Calculated properties

H-type La2Si2O7 (P-1) (-0.8% uniaxial strain along [010]) was studied in PBEsol, where its static relative permittivity equals 14.9.

Within r²SCAN, Ti2V2Si4As3P (I4mm) is found to have a crystal density of 5.320 g/cm3, an average nearest-neighbor distance of 2.529 Å, a cell parameter a of 4.812 Å, a lattice parameter c of 15.25 Å and an avg. NN distance at the Ti site (9 neighbors) of 2.644 Å.